## indium gallium aluminum selenide InGa5Al2Se8 in P3m1, Cl substituting for Se (site 2 of 8), Cl doping level: 12.5%
r2SCAN+D4 results
calculated HOMO-LUMO gap: 0.000 eV

## In5P2AsSb2 in Cm, neutral vacancy on the In sublattice (next to 1 As and 3 Sb), 30-atom supercell
HSE06+D3(BJ)-ATM results
calculated HOMO-LUMO gap: 0.000 eV

## ZrHfS2Se2 in P-3m1, neutral Zr on the Hf site, 24-atom supercell
DFT (PBEsol) results
calculated HOMO-LUMO gap: 0.042 eV

## diamond cubic Si, neutral Si vacancy, 32-atom supercell
WC results
remark: doubtful: the moment doesn't fit the electron count, so bands are partly filled on this k-mesh
calculated HOMO-LUMO gap: 0.000 eV

## In3GaSe2S2 in P3m1, Ge substituting for In (next to 1 Ga and 3 S), Ge doping level: 16.7%
HSE03 results
remark: doubtful: the step to a band edge, which was taken from another method's bands, may not hold here
calculated HOMO-LUMO gap: 0.000 eV

## SnGeSiN4 in Pm, neutral N vacancy (site 4 of 8), 28-atom cell
DFT (PBEsol) results
calculated HOMO-LUMO gap: 0.000 eV

## In2GaSbAs2 in P3m1, neutral In interstitial, 24-atom cell
PBEsol+D3(BJ) results
calculated HOMO-LUMO gap: 0.000 eV

## chalcopyrite CuGaSe2 in I-42d
DFT-LDA results
calculated HOMO-LUMO gap: 0.034 eV

## ruthenium palladium silicide RuPdSi2 in Pmn2_1, Zn substituting for Ru, Zn doping level: 12.5%
HSEsol results
calculated HOMO-LUMO gap: 0.122 eV

## ordered InP0.75As0.25 in R3m
DFT (PBE) results
calculated HOMO-LUMO gap: 0.061 eV

## hexagonal InN, Ga substituting for In, substituted fraction x = 1/18
r2SCAN meta-GGA results
calculated HOMO-LUMO gap: 0.137 eV

## antifluorite Mg2Ge, Al substituting for Ge, substituted fraction x = 1/8
HSEsol results
calculated HOMO-LUMO gap: 0.000 eV

## CdHgSTe in R3m
DFT (PBEsol) results
calculated HOMO-LUMO gap: 0.000 eV
calculated widest gap in the density of states around EF: 0.280 eV

## HCdOCl in P6_3mc, neutral vacancy on the H sublattice, 32-atom supercell
HSE06 hybrid DFT results
calculated HOMO-LUMO gap: 2.464 eV
net spin magnetisation per cell: 1 μB
largest local magnetic moment (spin contribution): 0.847 μB

## WCrS4 in P-6m2
rVV10 results
calculated HOMO-LUMO gap: 0.085 eV

## GeSi11 in P3m1, Co substituting for Si (site 3 of 11), substituted fraction x = 1/33
r2SCAN meta-GGA results
remark: doubtful: the moment doesn't fit the electron count, so bands are partly filled on this k-mesh
calculated HOMO-LUMO gap: 0.000 eV